DFT results

| formula | space group | system | method | remark | result |
|---|---|---|---|---|---|
| dissociation of adsorbed Al(C2H5)(CH3O) into adsorbed Al(C2H5) and CH3O on the Al-terminated Al3Ta(110) surface | - | - | harmonic transition-state theory on r2SCAN+rVV10//rev-vdW-DF2 | the same calculation in rev-vdW-DF2 missed its lab check on barriers; the saddle has no imaginary mode on a rigid slab | log10 of the forward rate constant in s⁻¹ (200 °C) 5.9; log10 of the forward rate constant in s⁻¹ (300 °C) 7.0; log10 of the forward rate constant in s⁻¹ (400 °C) 7.8; log10 of the backward rate constant in s⁻¹ (300 °C, per site at unit coverages) 12.8 |
| gas-phase reaction P(NMe2)3 + H2O → P(NMe2)2(OH) + HNMe2 | - | - | ωB97M(2)//PBE0-D3(BJ) | not checked against measurements | reaction enthalpy at 298 K -17.1 kJ/mol |
| beta-trisilicon tetranitride | P6_3/m | interstitial As atom (As_i), 1 × 10²⁰ cm⁻³ defects in the +2 charge state, 1 unpaired electron each, excluding scattering by free carriers | PBEsol (partly with r2SCAN force constants) + T-matrix and Boltzmann transport | the same calculation in r2SCAN missed its lab check on dopants that give free carriers; the defect's scattering is probably a little low; leaves out scattering by the defect's spin or reorientation; this method makes the pure crystal's conductivity far too high; rough, as an atom is too loosely held to be harmonic | mean phonon-defect scattering rate (2 THz) 2.8 ns⁻¹; mean phonon-defect scattering rate (3 THz) 63 ns⁻¹; mean phonon-defect scattering rate (4 THz) 12 ns⁻¹; mean phonon-defect scattering rate (6 THz) 38 ns⁻¹; mean phonon-defect scattering rate (8 THz) 75 ns⁻¹; mean phonon-defect scattering rate (12 THz) 65 ns⁻¹ |
| a-SiO2 (4.1 OH/nm²) | - | reaction Ru(C6H6)(chd) → Ru(C6H6)* + chd (with further changes of bonds; Ru(C6H6)(chd) = (benzene)(1,3-cyclohexadiene)ruthenium), surface cell area 1.45 nm², p = 10 Pa | transition-state theory on rev-vdW-DF2//r2SCAN+rVV10 | this method missed its lab check on sticking probabilities; a lower path may exist; an upper limit; one patch of a glass that a learned potential made; other bonds change too; the adsorbed product is no minimum; the products lie above the transition state; the slab has a lower form | log10 of the net rate per site in s⁻¹, ignoring competing reactions (150 °C) -9.2; log10 of the net rate per site in s⁻¹, ignoring competing reactions (250 °C) -7.6; log10 of the net rate per site in s⁻¹, ignoring competing reactions (350 °C) -6.5; log10 of the net rate per site in s⁻¹, ignoring competing reactions (450 °C) -5.8 |
| 4H-carborundum | - | P-vacancy pair (P_Si–Va_C), most stable configuration of each charge state | HSE | not checked against measurements | relaxation volume (charge 0) -2.4 Å³; slope of the formation energy with tensile biaxial strain in the (001) plane (charge 0) 249 meV/%; slope of the formation energy with tensile strain under uniaxial stress along [100] (charge 0, minimum over orientations) 48 meV/%; slope of the formation energy with tensile strain under uniaxial stress along [100] (charge 0, maximum over orientations) 200 meV/% |
| N–Al pair (neutral atoms, isolated) | - | lowest electronic state found, relative to the separated-atom limit | scalar-relativistic PBE0 | not checked against measurements | interaction energy (0.7 Å apart) 88.67 eV; interaction energy (0.8 Å apart) 57.14 eV; interaction energy (0.9 Å apart) 37.16 eV; interaction energy (1 Å apart) 23.18 eV; interaction energy (1.1 Å apart) 13.25 eV; interaction energy (1.2 Å apart) 6.572 eV |
| wolfram (W) | Im-3m | uniaxial strain ε_zz, z ⊥ (111), ε_xx = ε_yy = ε_xy = 0 | r²SCAN | - | longitudinal modulus (at small strain) 534 GPa |
| Ru(C2H3O3)(H2O)4²⁺ (aq) | - | octahedral, doublet, ligand bound by 1 alcohol OH and 1 carboxyl O, protonated at coordinated alcohol O; ligand, in any protonation state: glycolate | B3LYP-D4/C-PCM with no outer waters | - | bond length from Ru to the ligand's carboxyl O 1.966 Å; bond length from Ru to the ligand's alcohol OH 2.076 Å; shortest bond length from Ru to water 2.037 Å; longest bond length from Ru to water 2.094 Å |